{"formula": "Pb6 Sn1", "sg": "R-3m", "xc": "r2SCAN+rVV10", "ρ_calc [g/cc]": 10.77, "formation energy with respect to competing phases [meV per atom]": 26, "energy of cohesion [eV per atom]": 3.13, "total DOS at the Fermi energy [per eV per atom]": 0.46}
{"formula": "Ba3 Bi2 Pd2 S1", "sg": "R-3m", "xc": "r2SCAN", "ΔH_f [eV per atom]": -1.2}
{"formula": "Cu1 In5 Se8", "sg": "F-43m", "xc": "HSE06", "theoretical VBM–CBM gap [eV]": 0.2, "expt.": "Cu1 In5 Se8 (phase not stated): band gap 1.15 eV"}
{"formula": "Cs1 O3 Se1", "sg": "Cc", "xc": "r2SCAN+rVV10", "theoretical VBM–CBM gap [eV]": 4.0}